DFT results

RbCeNiSe3 in Cmcm by r2SCAN+rVV10 shifted to the HSE06 gap -> calculated E_onset − Eg 0.00 eV, E_onset (direct absorption, α = 10/μm) 1.30 eV, α_direct at λ = 589 nm 11 per μm, photovoltaic efficiency limit of a 0.5 μm film from direct optical transitions 33.2 %
La2Cu4ZnGa3 in P-4m2 by DFT (r2SCAN) -> C11 155 GPa, C12 41.1 GPa, C13 78.0 GPa, C33 111 GPa, C44 29.4 GPa, C66 16.9 GPa
NaCl-type DyBi by r2SCAN+rVV10 -> mean Dy Bader volume 18.8 Å3, mean Bi Bader volume 42.7 Å3
Cs3K2CeF9 in P-3m1 by DFT (r2SCAN) -> mh (∥ ab) 12 m_e
C6H18F4GeP2 in P21/c by r2SCAN+rVV10 -> E above hull 0.0 meV per atom, E_coh 3.95 eV/atom, density 1.76 g/cm^3
Na3B6O10Cl in P212121 by DFT (r2SCAN) -> E above hull 0.0 meV per atom, E_coh 6.01 eV/atom, density 2.32 g/cm^3
BiNiPuO6 in P-31c by r2SCAN+U -> calculated band gap 1.1 eV
Hg3Tl4S2 in C2/m by r2SCAN+rVV10 -> avg. Bader charge (Hg) -0.05 e, avg. Bader charge (Tl) 0.49 e, avg. Bader charge (S) -0.91 e
FePtPaO6 in P-31c by r2SCAN+U -> Fe-site Vzz 0.57 ×10²¹ V/m², EFG asymmetry parameter η at the Fe site 0.00, O-site Vzz 13.0 ×10²¹ V/m², EFG asymmetry parameter η at the O site 0.42, unsigned quadrupole coupling constant (QCC) of O 8.05 MHz, frequency of the uppermost O NQR line 2.34 MHz
LiRu2Ga3 in Cmmm by DFT (r2SCAN) -> calculated band gap 0.0 eV
ZrPt5Al in P4/mmm by DFT (r2SCAN) -> unscreened free-carrier plasma energy ħω_p 4.38 eV, lowest of the three principal unscreened plasma energies 3.00 eV, ħω of the lowest plasmon 20.15 eV, solar absorptivity of the opaque material 44 %, visible light transmittance of a 10 nm film 11 %, spectral extent of optical hyperbolicity 0.20 eV
Zr6VBi2 in P-62m by DFT (r2SCAN) -> V-site Vzz 2.77 ×10²¹ V/m², EFG asymmetry parameter η at the V site 0.26, unsigned quadrupole coupling constant (QCC) of V 3.48 MHz, frequency of the uppermost V NQR line 0.741 MHz, Bi-site Vzz 4.38 ×10²¹ V/m², EFG asymmetry parameter η at the Bi site 0.48